Computed values

When SnLaSe(100) (I4/mmm) (slab thickness = 8.4 Å) is calculated with mBEEF, the workfunction is 4.53 eV. We ran LDA on AlCuTi(11-20) (P-6m2) (slab thickness = 6.3 Å) and found that its workfunction is 4.59 eV. We ran HSE12+SOC on the (100) surface of ScAlGe (C2/m) (8.2 Å film) and found that its workfunction is 3.17 eV. When a (100) film of PdZrSb2 (about 8 Å thick (on the ordered crystal's own axes), with As for the outermost Sb) is calculated with GGA-PBEsol, the workfunction is 4.46 eV. We ran LDA on a germanium dopant on an aluminum site (GeAl) in a sheet of Al2MgSe4 (1 of 8 replaced) (remark: doubtful) and found that its workfunction is 4.78 eV. We ran GGA-PBEsol on the (11-20) surface of Hf4GaSnN2 (P-6m2) (4.8 Å film) and found that its workfunction is 3.47 eV. When InCaSrN(110) (Cmcm) (slab thickness = 10.6 Å) is calculated with GGA-PBEsol, the workfunction is 2.62 eV. When the (100) surface of RhAl8 (I4/mmm) (16.8 Å film) is calculated with r²SCAN, the workfunction is 3.99 eV.